Calculated properties

| Crystal | Method | Remark | Nearest-neighbor Ta distance at the saddle point of the minimum-barrier hop [Å] | z_TS − z_top(clean) for the lowest-barrier hop [Å] | Bader charge at the transition state of the lowest-barrier hop [e] | Absolute Hirshfeld spin moment of the adatom at the saddle point of the easiest hop [Bohr magnetons] |
|---|---|---|---|---|---|---|
| isolated Ru adatom on Ta(110) with 25% Zn in the top layer | r²SCAN+rVV10 | the added element's arrangement is assumed | 2.31 | 1.60 | -0.81 | 0.00 |